First-principles data

subsurface O_i beneath Ni/Si-terminated NiSi(111) (axes b < a < c, the most weakly bound atom of an adsorbed layer of 5.2 O atoms/nm² (4 per cell), with the others left on the surface, most stable site up to 2.15 Å deep) was studied in RPBE on rescaled rev-vdW-DF2 geometries (remark: the same calculation in rev-vdW-DF2 missed its lab check on pure metals; the layer reconstructs the surface, and other reconstructions may be lower), where its energy relative to O on the surface equals 1.78 eV. InGaZnO4 (R3m) with Nb on 25% of the Zn sites (3.1×10²¹ cm⁻³) (crystal with Ga and Zn in separate layers, periodic array of neutral dopants, at the undoped r2SCAN lattice, no spin-orbit coupling) was studied in r²SCAN (remark: not checked against measurements), where its Fermi level above the conduction band edge (undoped host with as many electrons in jellium) equals 1.997 eV. The reaction GeH4(g) → GeH3* + H* (dissociative adsorption) at neighbouring atoms of two dimers in one row (bare Ge and bare Ge) on clean Si(001)-(2×1) (2.36 nm² surface cell) was studied in transition-state theory on r²SCAN+rVV10 (remark: this method missed its lab check on barriers; a state with two lone dangling bonds may have a lower, spin-polarized form), where its log10 of the rate of crossing the barrier in s⁻¹ (from the gas at 1 Torr, per free site, 400 °C) equals 1.4, its log10 of the rate of crossing the barrier in s⁻¹ (from the gas at 1 Torr, per free site, 600 °C) equals 1.8, its log10 of the rate of crossing the barrier in s⁻¹ (from the gas at 1 Torr, per free site, 800 °C) equals 2.1, its log10 of the rate of crossing the barrier in s⁻¹ (from the gas at 1 Torr, per free site, 1000 °C) equals 2.3, its log10 of the rate constant of crossing the barrier in s⁻¹ (from the adsorbed state, 400 °C) equals 8.0 and its log10 of the rate constant of crossing the barrier in s⁻¹ (from the adsorbed state, 600 °C) equals 8.8. the gas-phase reaction Al(dmap)I2 → Al(CH3N(CH2)CH3)I2 + CH3CHO (dmap: 1-dimethylamino-2-propoxide) was studied in r²SCAN-D4//PBE0-D3(BJ) (remark: not checked against measurements), where its reaction enthalpy at 298 K equals 264.1 kJ/mol. CHCHC(ads) → CHC(ads) + CH(ads) on mixed-terminated (Co/Si) CoSi(100) was studied in harmonic transition-state theory on RPBE//rev-vdW-DF2, where its log10 of the forward rate constant in s⁻¹ (200 °C) equals -5.1, its log10 of the forward rate constant in s⁻¹ (300 °C) equals -1.9, its log10 of the forward rate constant in s⁻¹ (400 °C) equals 0.5 and its log10 of the backward rate constant in s⁻¹ (300 °C, per site at unit coverages) equals 3.8. An O atom (bonded to 3 Ga; 3.09 Å from the defect) (the higher in shift of 2 such) at an O vacancy (charge +2; the missing O was bonded to 3 Ga; nearest metals Ga at 2.6 Å, Ga at 2.8 Å, Ga at 2.8 Å, Ga at 3.0 Å and Ga at 3.2 Å) in amorphous Ga2O3 was studied in r²SCAN (remark: not checked against measurements; a learned potential made the glass; without the cell's charged background, about 0.2 eV higher per unit of positive charge; with the core hole its sign may differ), where its initial-state O 1s binding-energy shift (relative to its element's mean in the defect-free film) equals 0.89 eV and its initial-state O 1s binding-energy shift (relative to the same atom without the defect) equals 0.34 eV. Within HSE06, oxygen interstitial near the heterointerface of an amorphous HfO2 film on amorphous In3GaZn2O8 (1.8 Å into the amorphous In3GaZn2O8 from interface 1, bonded to 1 Hf + 1 In + 1 O at charge +2, bonded to 2 Hf + 1 Zn at charge -2) (remark: one site in one model; the glass itself may hold the carrier; its depth differs with its charge; this method missed its lab check; includes rebonding) is found to have a vertical level above valence band of amorphous In3GaZn2O8 (charge +1 to 0) of 2.40 eV, a relaxation energy after the vertical transition (charge +1 to 0) of 2.14 eV and a mass-weighted displacement ΔQ between the charge states (+1/0) of 18.2 amu^½ Å. An Ag atom occupying a C lattice site (Ag_{C}) in 4H-silicon carbide (space group P63mc, no. 186) (2b site, 4 Si neighbours, mean distance 1.88 Å, μ_i = μ_i(elemental phase)) was studied in HSE06 (remark: a lower state may be missing; not checked against measurements), where its formation energy with Fermi level at valence band top (charge +1) equals 6.62 eV and its formation energy with Fermi level at valence band top (charge 0) equals 8.93 eV. Within r²SCAN+rVV10//rev-vdW-DF2, CH3CHC(ads) → CH2CHC(ads) + H(ads) on ε-TaN(10-11) (N termination) (remark: the same calculation in rev-vdW-DF2 missed its lab check) is found to have an activation barrier from the adsorbed reactant of 0.65 eV. Within r²SCAN+rVV10, the reaction Si-Si + HF → Si-F + H-Si of one molecule with one Si-Si bond in a-SiC:H with 42 at.% H (modeled as Si40C44H60) (single site chosen for a low-energy TS: bond length 2.4 Å, Si under attack bound to 3 C and 1 Si, departing Si bound to 3 C and 1 Si with angles of 96°, 101° and 118° to that bond) (remark: the glass is a bond-switching model) is found to have a zero-point correction to the energy of the molecule beside the bond before it reacts (relative to the free gas and the empty glass) of 0.05 eV and a zero-point correction to the reaction energy (from the free gas and the empty glass) of 0.08 eV. gaseous InBr2I (name: dibromoiodoindium) was studied in ωB97M-V without VV10//ωB97X-D3(BJ), where its dipole moment equals 0.79 D. an isolated system of one neutral lithium atom and one neutral bismuth atom (lowest-energy electronic state found) was studied in scalar-relativistic r²SCAN, where its energy of the next electron configuration found above the lowest (1.3 Å apart) equals 0.92 eV, its energy of the next electron configuration found above the lowest (1.4 Å apart) equals 0.53 eV, its energy of the next electron configuration found above the lowest (1.5 Å apart) equals 0.10 eV, its energy of the next electron configuration found above the lowest (1.6 Å apart) equals 0.32 eV, its energy of the next electron configuration found above the lowest (1.8 Å apart) equals 0.39 eV and its energy of the next electron configuration found above the lowest (2 Å apart) equals 0.08 eV. The reaction Ru(tmm)(CO)3 → Ru(tmm)(CO)2* + CO* (Ru(tmm)(CO)3 = tricarbonyl(trimethylenemethane)ruthenium) at a full inhibitor layer of ethanethiol (bound by EtSH → C2H5S* + ½ H2; 6.3 per nm²), less one molecule per cell, on bare Ru(0001) (1.57 nm² cell) was studied in r²SCAN+rVV10 (remark: the inhibitors move aside, over an unknown barrier), where its Bader charge of the reacting C atom at the transition state equals 0.76 e. orthorhombic NbPd2 (space group Immm, no. 71) (r2SCAN-optimized geometry with lattice parameters a < b < c) was studied in r²SCAN + SOC, where its ballistic conductance per area (across the (111) plane) equals 1.01 ×10¹⁵ S/m². A Sc atom occupying an Al lattice site (Sc_{Al}) in alpha-alumina (space group R-3c, no. 167) (charge state q = 0) was studied in r²SCAN, where its on-site force constant of Sc (softest direction) equals 20.7 eV/Å², its on-site force constant of Sc (intermediate direction) equals 27.2 eV/Å² and its on-site force constant of Sc (stiffest direction) equals 27.2 eV/Å². The reaction In-O + H2O → In-OH + H-O of one molecule with one In-O bond in InGaZnO4 (amorphous) (at one 2.09 Å bond picked as typical, with the attacked In bonded to 5 O, and the leaving O to 1 Ga, 1 Zn and 1 In at angles of 102° and 137° to the bond, in the product) was studied in r²SCAN+rVV10 (remark: a learned potential made the glass; other bonds change too; the attacked bond doesn't fully break; the search may have missed a lower form), where its Bader charge of the attacked In equals 1.95 e, its Bader charge of the leaving O equals -1.32 e, its Bader charge of the molecule's O equals -1.30 e and its Bader charge of the transferred H equals 0.63 e. Within RPBE + transition-state theory with r²SCAN vibrations, Ru_Si-V_Si pair in orthorhombic Ru2Si (space group Pnma, no. 62) (remark: the same calculation in r2SCAN missed its lab check on diffusion in compounds; its lowest form is Ru vacancy plus 2 × Ru on Si's site; a lower path may exist) is found to have a log10 of the defect's own diffusion coefficient in cm²/s at 300 °C (along b) of -30.4. Within r²SCAN+rVV10, the etch step (*O)3Si(CF3) + HCl(g) → (*O)2SiCl(CF3) + *OH (HCl breaking the Si-O back bond) on α-cristobalite SiO2(101) with 4.9 single silanols per nm² (1.63 nm² cell) (remark: so low a frequency is only rough) is found to have a lower bound on the transition state's imaginary frequency of 114 cm-1. tetragonal (P42/nmc) Hf0.5Zr0.5O2 with Ti on 6.25% of the cation sites (clamped to the polar phase's (001) plane at -2% biaxial strain, in its own lowest orientation, one quasi-random Hf15Zr15Ti2O64 cell) was studied in LDA (remark: the same calculation in r2SCAN+rVV10 missed its lab check), where its energy relative to the polar Pca21 film equals 28.0 meV per formula unit. Within ωB97M(2)//PBE0-D3(BJ), the gas-phase reaction V(OiPr)4 → VH(OiPr)3 + Me2CO (remark: not checked against measurements) is found to have a reaction enthalpy at 298 K of 191.3 kJ/mol. the loss of one H atom from adsorbed CH3NC to the Ni(111) surface, leaving CH2NC* and H* was studied in harmonic transition-state theory on optB88-vdW//rev-vdW-DF2 (remark: the same calculation in rev-vdW-DF2 missed its lab check on barriers), where its log10 of the forward rate constant in s⁻¹ (200 °C) equals -0.7, its log10 of the forward rate constant in s⁻¹ (300 °C) equals 1.3, its log10 of the forward rate constant in s⁻¹ (400 °C) equals 2.8 and its log10 of the backward rate constant in s⁻¹ (300 °C, per site at unit coverages) equals 5.0. Within r²SCAN, an additional tin atom in the amorphous Ru37Ta37N26 matrix (largest-void insertion with ionic relaxation, mean of the per-site values) (remark: not checked against measurements; a learned potential made the glass) is found to have a solution energy (against bulk Sn) of 1.89 eV. amorphous Zr2Si (a-Zr2Si) (liquid-quenched) was studied in PBEsol (remark: a learned potential made the glass), where its density equals 5.96 g/cm³ and its volume change from the I4/mcm crystal with as many atoms (uncertain by 0.5 points or more) equals 3.6 %. Within transition-state theory with Eckart tunneling on ωB97M-V//ωB97X-D3(BJ), the gas-phase reaction H2O + SiH(OSiH3)3 → H2 + Si(OH)(OSiH3)3 (second reactant: a molecular model of a hydride; surface modeled: silica) (remark: not checked against measurements) is found to have a log10 of the rate constant in cm³ molecule⁻¹ s⁻¹ (100 °C, high-pressure limit) of -32.5, a log10 of the rate constant in cm³ molecule⁻¹ s⁻¹ (200 °C, high-pressure limit) of -28.6, a log10 of the rate constant in cm³ molecule⁻¹ s⁻¹ (300 °C, high-pressure limit) of -26.0 and a log10 of the rate constant in cm³ molecule⁻¹ s⁻¹ (400 °C, high-pressure limit) of -24.1. Within PBEsol ΔSCF on r²SCAN+rVV10 geometries, a C atom (in C11H13Hf; bonded to H, 2 C and Hf; one of 10 alike) of the adsorbed product of the step O-H* + HfCp2Me2 → O-Hf(C5H5)2Me* + CH4 on hydroxylated m-HfO2(-111) with terminal and bridging OH coverages of 2.3 and 2.3 nm⁻² (at a coverage of 0.76/nm²) (remark: not checked against measurements; the product may have lower forms) is found to have a core-level C 1s binding-energy shift (relative to C bonded to H, 2 C and Hf in gaseous HfCp2Me2) of -0.56 eV. Within HSE06 (relaxed in HSE06) + transition-state theory with r²SCAN prefactors, H_i in a-Ga-Zn-O (Ga:Zn = 1:1) (162-atom cell, configuration 5) (remark: a learned potential made the glass; the activation energy is too high, to judge by measurements) is found to have a log10 of the defect's diffusivity in cm²/s (at 100 °C, Fermi level at the conduction band minimum, with trapping at charge -1) of -15.4, a log10 of the defect's diffusivity in cm²/s (at 200 °C, Fermi level at the conduction band minimum, with trapping at charge -1) of -12.6, a log10 of the defect's diffusivity in cm²/s (at 300 °C, Fermi level at the conduction band minimum, with trapping at charge -1) of -10.7 and a log10 of the defect's diffusivity in cm²/s (at 400 °C, Fermi level at the conduction band minimum, with trapping at charge -1) of -9.4. Within PBEsol, Al randomly substituted for Au in monoclinic AuAl (space group P21/m, no. 11) (concentration 12% on the gold sublattice, 6.0 per 100 sites overall) (remark: the perfect host distorts too; a cell changed shape, which a film might not allow) is found to have a density of 9.99 g/cm³ and a volume change from the perfect crystal with as many sites (uncertain by 0.5 points or more) of -0.4 %. Nd-substituted m-phase ZrO2 (P21/c) with a Nd cation fraction of 6.25% and a compensating O-vacancy fraction of 1.56% (zero stress, one Zr30Nd2O63 special quasirandom structure (SQS)) was studied in r²SCAN (remark: not checked against measurements), where its energy relative to the polar Pca21 phase equals -28.4 meV per formula unit. Within r²SCAN, oxygen vacancy with incorporated hydrogen near the interface between amorphous Al2O3 and the amorphous SiO2 beneath it (0.6 Å from interface 1 on the amorphous Al2O3 side) (remark: one site in one model; shallow levels aren't counted; the passivant doesn't stay bonded at the defect; includes a wider rearrangement of the stack; its depth differs with its charge) is found to have a stable charge with the Fermi level at the VBM of amorphous Al2O3 of 3 e and a stable charge with the Fermi level at the CBM of amorphous Al2O3 of -1 e. Within HSE06 on r²SCAN+rVV10 geometries, w-ZnS with a 180° domain wall on (31-40) (IDB*, kink density 1 per 3.5 cells, wall displacement via kink migration, ε_xx = ε_yy = -2% with z along the polar axis) (remark: not checked against measurements) is found to have a wall energy of 179.6 mJ/m² and a barrier for the whole wall to move one step of 70.3 mJ/m². The reaction HCl(g) → Cl(surface) + 1/2 H2(g) on initially bare Pd(110), after adsorbing 7.0 Cl per nm² (0.86 nm² cell) was studied in r²SCAN+rVV10 (remark: this method missed its lab check; its electronic state is in doubt; r2SCAN+rVV10's magnetism here may be an artefact), where its mean reaction energy (from zero up to this coverage) equals -1.04 eV. Within PBEsol on r²SCAN geometries, Cu diffusing by the vacancy mechanism in tetragonal MoSi2 (molybdenum disilicide) (space group I4/mmm, no. 139) (substitutional on the Mo site, paired with V_Mo) (remark: the same calculation in r2SCAN missed its lab check; may not be converged with the cell's size; an upper bound) is found to have an activation energy of diffusion at a fixed vacancy concentration of 5.98 eV.